Simulation summary

PBE gives ZrMnAs [Pnma, #62] a unit-cell parameter a of 6.633 Å, a lattice constant b of 3.749 Å and a cell parameter along the c axis of 7.757 Å.

PET-OMAD-S (machine-learned potential) predicts that Lu2Zn17 [R-3m, #166] (+2.4% biaxial strain in the (0001) plane) has an E_strained − E_unstrained of 8.865 meV per atom and an avg. in-plane stress (+ = tension) of 3.774 GPa.

PET-MAD-S 1.6+D3(BJ) (machine-learned potential) predicts that Sc3Ga3WO12 [R3] has a bulk modulus K of 164 GPa.

rev-vdW-DF2 gives PtPdSe4 [P21/c] (-2% uniaxial strain along [001]) a mean atomic volume of 22 Å³/atom.

As measured, unstrained CuCl (cubic, F-43m) has a density of 4.14 g/cm³ (298 K). As measured, unstrained CuCl (wurtzite, P63mc) has a = 3.91, c = 6.42 Å (high-temperature phase). PBE predicts that β-CuCl (-1% uniaxial strain along [1-100]) has a unit-cell parameter a of 3.807 Å, a cell parameter along the c axis of 6.355 Å, a D_calc of 4.091 g/cm^3, a mean distance to the closest neighbouring atom of 2.337 Å, a shortest Cu–neighbor distance in the first coordination shell of 2.337 Å and a distance from copper to the furthest atom in its first coordination sphere of 2.365 Å.

SevenNet-l3i5 (machine-learned potential) gives CuScHfTiO6 [R3, #146] a minimum optical phonon frequency ω_min at the Γ point (imaginary modes negative) of 74.94 cm-1.

PET-OMat-S (machine-learned potential) predicts that PtPdSi2 [Pmn21] has a minimum optical phonon frequency ω_min at the Γ point (imaginary modes negative) of 45.40 cm-1.

BLYP predicts that Al2GaN3 [P3m1] (remark: doubtful: it includes the strain energy of another functional's geometry) has a ΔEf of -1.3 eV atom⁻¹.

PET-OMat-S (machine-learned potential) predicts that Mo2CuAl [P4/mmm, #123] has a ΔEf of 0.0 eV atom⁻¹.

WC predicts that Ti2Co12P7 [P-6, #174] (remark: doubtful: the average over energy may be far from the value at the Fermi level itself, and can even change the other way) has a spin polarisation in the vicinity of the Fermi level of -8.71 %.

PBE gives Ta4CBr [P4mm] a ΔEf of 0.0 eV atom⁻¹.

LDA gives In2AlSb3 [P3m1] a bulk modulus K of 49 GPa.

GFN1-xTB (tight binding) predicts that Ga2AlAs3 [P3m1, #156] (-2.25% biaxial strain in the (0001) plane, other dimensions held) has an E_strained − E_unstrained of 11.29 meV per atom and an avg. in-plane stress (+ = tension) of -3.719 GPa.

rSCAN gives Ta3W2N5 [Amm2, #38] (remark: doubtful: it includes the strain energy of another functional's geometry) a ΔEf of -0.9 eV atom⁻¹.

revPBE gives a two-dimensional structure of FeInO2Cl2 a highest spin moment of any atom of 3.779 μB.

PET-OMAD-S (machine-learned potential) predicts that Sn5SeTe4 [I4/mmm, #139] has a minimum optical phonon frequency ω_min at the Γ point (imaginary modes negative) of -56.34 cm-1.